First-principles data

Q: What does r²SCAN give for Ti3Tc2Ag7 (space group P4/mmm)?
A: The phonon-limited resistivity at room temperature along the most conductive direction (r2SCAN) is 11.89 μΩ-cm, the ratio of the largest to the smallest principal resistivity calculated with r2SCAN is 1.74, the phonon-limited resistivity at 77 K from the Ziman formula (r2SCAN) is 2.19 μΩ-cm, the r2SCAN phonon-limited TCR at room temperature is 0.365 % per K, the Drude momentum relaxation time at room temperature calculated with r²SCAN is 19.7 fs and the r2SCAN plasma frequency is 4.24 eV.

Task: estimate the r²SCAN result for PdNb2O6 (space group Immm).
Answer: net magnetic moment μ 0.0 μ_B/atom

Task: estimate the HSE result for BaPdF4 (space group I4/mcm).
Answer: calculated bandgap 3.8 eV

Task: estimate the r2SCAN+rVV10 result for NaCa2AlSi2 (space group Ibam).
Answer: volume per atom 23 Å3/atom

Q: What does r2SCAN, from the Fermi surface give for ScFeAl5 (space group P4/mmm)?
A: The average Drude plasma frequency is 2.57 eV.

Q: What does r2SCAN with independent particles and HSE06's gap, at 589 nm give for Sb4O5Br2 (space group P21/c)?
A: The birefringence Δn at 589 nm for a photon energy below the direct gap is 0.136 and the sub-direct-gap refractive index n(589 nm) is 2.31.

Task: estimate the isotropic Eliashberg theory in PBEsol result for BaGaSi (space group P63/mmc).
Answer: superconducting critical temperature Tc from the isotropic Eliashberg equations 5.7 K

Q: What does r²SCAN give for KAu(BrO3)4 (space group P1)?
A: The ΔHf is 0.0 eV atom⁻¹.